DFT results

Compound & Method & Remark & Result \\
\hline
In (001) contact to BaSnF6 (10-10) & r2SCAN+rVV10 with HSE06 band edges & this method failed a lab check: a barrier's change between two metals on one substrate & electron injection barrier 0.52 eV; hole injection barrier 7.23 eV \\
interface between Ga$_{0.9}$Zr$_{0.1}$O$_{1.55}$ and GaN & r2SCAN with hybrid band edges & a learned potential made the glass; this method failed a lab check: barrier for electrons & conduction band offset E$_c$(Ga$_{0.9}$Zr$_{0.1}$O$_{1.55}$) − E$_c$(GaN) 0.414 eV \\
interface between Y$_{0.8}$Be$_{0.2}$O$_{1.4}$ and Si & r2SCAN with hybrid band edges & a learned potential made the glass; this method failed its lab check & conduction band offset E$_c$(Y$_{0.8}$Be$_{0.2}$O$_{1.4}$) − E$_c$(Si) 2.03 eV; valence band offset E$_v$(Si) − E$_v$(Y$_{0.8}$Be$_{0.2}$O$_{1.4}$) 2.875 eV \\
RhTe$_2$/GaN (10$\bar{1}$0) metal-semiconductor junction & r2SCAN with HSE06 band edges & this method failed its lab check & electron injection barrier 1.40 eV; hole injection barrier 1.75 eV \\
Fm-3m VH2(111) on Fddd Ag2SeO4(001) & r2SCAN+rVV10 with HSE06 band edges & this method failed a lab check: a barrier's change between two metals on one substrate & electron injection barrier 0.15 eV; hole injection barrier 1.88 eV \\
Ta (110)/KPrTe$_2$ (10$\bar{1}$4) contact & r2SCAN+rVV10 with HSE06 band edges & this method failed a lab check: a barrier's change between two metals on one substrate; 4f levels left out & electron injection barrier 0.38 eV; hole injection barrier 1.22 eV \\
Pm-3m ScPd3(110) on R-3m RbNdO2(10-14) & r2SCAN+rVV10 with HSE06 band edges & this method failed a lab check: a barrier's change between two metals on one substrate; 4f levels left out & electron injection barrier 0.72 eV; hole injection barrier 4.07 eV \\
quartz-structured GeO$_2$ (0001) with a Rh (001) overlayer & r2SCAN+rVV10 with HSE06 band edges & - & electron injection barrier 0.53 eV \\
TiAl (110)/CuPN$_2$ (101) contact & r2SCAN+rVV10 with HSE06 band edges & this method failed a lab check: a barrier's change between two metals on one substrate & electron injection barrier 1.66 eV; hole injection barrier 1.62 eV \\
Ag/AlGaSb$_2$ (110) metal-semiconductor junction & r2SCAN with HSE06 band edges & this method failed a lab check: a barrier's change between two contacts on one III–V crystal; this method failed a lab check: a barrier's change between two nitrides or other such compounds on Si or Ge & electron injection barrier 0.51 eV; hole injection barrier 0.33 eV \\
Mo$_2$B (001)/InGa$_3$N$_4$ (010) [wurtzite (11-20)] contact & r2SCAN+rVV10 with HSE06 band edges & this method failed a lab check: a barrier's change between two metals on one substrate & electron injection barrier -0.03 eV; hole injection barrier 2.21 eV \\
IrO$_2$ (110)/monolayer GeS & r2SCAN+rVV10 with HSE06 band edges & the sheet didn't stay whole; this method failed a lab check: a barrier's change between two contacts, against spectra & electron injection barrier 1.488 eV; hole injection barrier 0.911 eV \\
Hf (0001)/WO$_3$ (001) contact & r2SCAN+rVV10 with HSE06 band edges & this method failed a lab check: a barrier's change between two metals on one substrate & electron injection barrier -0.92 eV; hole injection barrier 2.58 eV \\
Nb$_5$Sb$_4$/SiGe (001) metal-semiconductor junction & r2SCAN with HSE06 band edges & this method failed its lab check & electron injection barrier 0.60 eV; hole injection barrier 0.43 eV \\
Cmcm V2B3(010) on P213 RuGe(100) & r2SCAN+rVV10 with HSE06 band edges & this method failed a lab check: a barrier's change between two metals on one substrate & electron injection barrier 0.35 eV; hole injection barrier 0.20 eV \\
BaO-terminated BaTiO$_3$ (001) with a Pt (001) overlayer & r2SCAN+rVV10 with HSE06 band edges & the interface didn't stay intact & electron injection barrier 1.98 eV \\
Pd$_4$S (100)/ZnO (11$\bar{2}$0) contact & r2SCAN+rVV10 with HSE06 band edges & this method failed a lab check: a barrier's change between two metals on one substrate & electron injection barrier 0.47 eV; hole injection barrier 2.05 eV \\
SrNbO$_3$ (010)/MoSe$_2$ (0001) contact & r2SCAN+rVV10 with HSE06 band edges & this method failed a lab check: a barrier's change between two metals on one substrate & electron injection barrier 0.46 eV; hole injection barrier 0.94 eV \\
RuGa/c-BN (110) metal-semiconductor junction & r2SCAN with HSE06 band edges & this method failed its lab check & electron injection barrier 2.69 eV; hole injection barrier 3.09 eV \\
Sn/Ga$_2$AsSb (110) metal-semiconductor junction & r2SCAN with HSE06 band edges & this method failed a lab check: a barrier's change between two contacts on one III–V crystal; this method failed a lab check: a barrier's change between two nitrides or other such compounds on Si or Ge & electron injection barrier 0.24 eV; hole injection barrier 0.18 eV \\
P63/mmc Ru(0001) on P63/mmc CaIn2P2(0001) & r2SCAN+rVV10 with HSE06 band edges & this method failed a lab check: a barrier's change between two metals on one substrate & electron injection barrier 1.28 eV; hole injection barrier -0.13 eV \\
NaCl (001) with a Zn (0001) overlayer & r2SCAN+rVV10 with HSE06 band edges & - & electron injection barrier 2.97 eV \\
ZnGa$_2$O$_4$ (001) with a Ta (110) overlayer & r2SCAN+rVV10 with HSE06 band edges & - & electron injection barrier 0.59 eV \\
AuGa$_2$/Si (111) metal-semiconductor junction & r2SCAN with HSE06 band edges & this method failed its lab check & electron injection barrier 0.66 eV; hole injection barrier 0.46 eV \\
PrMg (100)/ZnGa$_2$Te$_4$ (100) contact & r2SCAN+rVV10 with HSE06 band edges & this method failed a lab check: a barrier's change between two metals on one substrate; 4f levels left out & electron injection barrier 0.63 eV; hole injection barrier 0.91 eV \\
ScPd$_3$ (110)/K$_3$Sb (10$\bar{1}$0) contact & r2SCAN+rVV10 with HSE06 band edges & this method failed a lab check: a barrier's change between two metals on one substrate & electron injection barrier 0.05 eV; hole injection barrier 0.82 eV \\
TaB$_2$/AlN (0001) metal-semiconductor junction & r2SCAN with HSE06 band edges & this method failed its lab check & electron injection barrier 2.72 eV; hole injection barrier 2.89 eV \\
MgB$_2$/diamond (001) metal-semiconductor junction & r2SCAN with HSE06 band edges & this method failed its lab check & electron injection barrier 4.88 eV; hole injection barrier 0.41 eV \\
Na$_2$O (111) with an Os (0001) overlayer & r2SCAN+rVV10 with HSE06 band edges & - & electron injection barrier 2.54 eV \\
NiSi$_2$/CdSe (10$\bar{1}$0) metal-semiconductor junction & r2SCAN with HSE06 band edges & this method failed a lab check: a barrier's change between two contacts on one III–V crystal; this method failed a lab check: a barrier's change between two nitrides or other such compounds on Si or Ge & electron injection barrier 0.15 eV; hole injection barrier 1.27 eV \\
In(101) on BeAl2O4(100) (olivine structure) & r2SCAN+rVV10 with HSE06 band edges & - & electron injection barrier 4.10 eV \\
Fm-3m Ag(110) on C2/m ZnV2O6(001) & r2SCAN+rVV10 with HSE06 band edges & this method failed a lab check: a barrier's change between two metals on one substrate & electron injection barrier 0.60 eV; hole injection barrier 2.98 eV \\